Calculated properties

Crystal & Space group & Method & Calculated band gap [eV] \\
\hline
BaLu2ZnO5 & Imm2 & HSE & 4.35 \\
monoclinic BaH₂Si & P2₁/m & HSE & 0.10 \\